First-principles data

- Hf5 S1 Se8 Te1 (Cm, #8): DFT (LDA) theoretical minimum direct energy gap 0.740 eV
- B2 Ba1 Bi1 O7 Sb1 (R3, #146): DFT (PBEsol) hole conductivity effective mass (directional harmonic mean) 1.186 mₑ, frequency of the highest optical mode at Γ in the computed cell 968.7 cm⁻¹